monoclinic YSc₂In₃TeS₅ in Cm, #8
functional: HSE06
remark: doubtful: the cell and its end members may not have kept one structure
alloy formation enthalpy from the C2/m parent compounds YSc₂In₃Te₆ and YSc₂In₃S₆: -17.42 meV per atom